| crystal | symmetry | case | functional | calculated energy band gap [eV] |
|---|---|---|---|---|
| BaGaBO3H2 | P63/m | on the lattice of BaGaBO3F2 | LAK | 4.2 |